Calculated properties

crystal; symmetry; method; remark; magnetization M [μB/atom]
NOF; P212121; r²SCAN+rVV10; -; 0.00
Zn2Sc2O5; R3m, No. 160; DFT-r2SCAN; -; 0.00
K2ZrGe2O7; C2/c, No. 15; DFT (LDA); -; 0.00
YReO4; Cmcm; DFT-r2SCAN; the magnetic order is undecided; 0.00